Computed values

formula  space group  method  remark  result
Cu₅Au₅Al₂  C2/m  DFT (r2SCAN)  -  elastic constant C11 181 GPa; elastic constant C12 141 GPa; elastic constant C13 130 GPa; elastic constant C22 167 GPa; elastic constant C23 140 GPa; elastic constant C33 177 GPa
Zr3Ga7  C2/m  DFT (r2SCAN)  -  elastic constant C11 154 GPa; elastic constant C12 59.5 GPa; elastic constant C13 81.0 GPa; elastic constant C22 192 GPa; elastic constant C23 75.0 GPa; elastic constant C33 194 GPa
Np₂PON  P3m1  DFT (r2SCAN)  -  elastic constant C11 244 GPa; elastic constant C12 95.5 GPa; elastic constant C13 81.3 GPa; elastic constant C33 238 GPa; elastic constant C44 91.4 GPa; elastic constant C14 -1.4 GPa
NaCu₃Te₂  R3̄m  DFT (r2SCAN)  elastically unstable  elastic constant C11 43.4 GPa; elastic constant C12 97.9 GPa; elastic constant C13 19.5 GPa; elastic constant C33 63.9 GPa; elastic constant C44 -0.5 GPa; elastic constant C14 -30.2 GPa
TiPdGe  Pnma  DFT (r2SCAN)  -  elastic constant C44 73.5 GPa; elastic constant C55 78.6 GPa; elastic constant C66 102 GPa
AgAl₅  P1̄  DFT (r2SCAN)  -  elastic constant C24 -11.6 GPa; elastic constant C25 0.0 GPa; elastic constant C26 0.0 GPa; elastic constant C34 1.4 GPa; elastic constant C35 -1.8 GPa; elastic constant C36 0.4 GPa
Ti4AlSb  C2/m  DFT (r2SCAN)  -  elastic constant C11 206 GPa; elastic constant C12 96.0 GPa; elastic constant C13 75.0 GPa; elastic constant C22 176 GPa; elastic constant C23 94.4 GPa; elastic constant C33 195 GPa
MgTiWO₆  P3̄1c  DFT (r2SCAN)  -  elastic constant C11 326 GPa; elastic constant C12 142 GPa; elastic constant C13 65.3 GPa; elastic constant C33 170 GPa; elastic constant C44 59.1 GPa; elastic constant C15 -3.5 GPa